1. B1 strontium monoselenide: PBEsol electron band mass 0.37 m0
2. ScCuS2 [P3m1], +1.6% uniaxial strain along [0001], other dimensions held: rev-vdW-DF2 electron band mass 0.74 m0